Calculated properties

bare Ru(0001), reaction [C4H9S]* + Ta(NtBu)(NMe2)3 → NMe2* + [C4H9S]Ta(NtBu)(NMe2)2 (Ta(NtBu)(NMe2)3 = (tert-butylimido)tris(dimethylamido)tantalum) at a full inhibitor layer of butanethiol (bound by BuSH → C4H9S* + ½ H2; 5.7 per nm²), less one molecule per cell,, 1.57 nm² cell | optB88-vdW//r2SCAN+rVV10 (remark: not checked against measurements; from a constrained structure, not a true saddle) | transition-state energy (relative to the separated reactants): 4.26 eV | activation barrier (from the adsorbed state): 5.29 eV
amorphous MoO3 slab with a surface OH density of 4.1 per nm², modeling the native oxide on molybdenum, reaction [C5H5N]* + Ru(tmm)(CO)3 → [C5H5N]Ru(tmm)(CO)2* + CO (Ru(tmm)(CO)3 = tricarbonyl(trimethylenemethane)ruthenium) at a full inhibitor layer of pyridine (bound by pyridine → C5H4N* + H*; 2.0 per nm²), less one molecule per cell,, 1.46 nm² surface unit cell | HSE06-D3(BJ)//r2SCAN+rVV10 (remark: not checked against measurements; a structure isn't fully relaxed; from a constrained structure, not a true saddle; one patch of a glass that a learned potential made) | transition-state energy (relative to the separated reactants): 1.71 eV | activation barrier (from the adsorbed state): 2.50 eV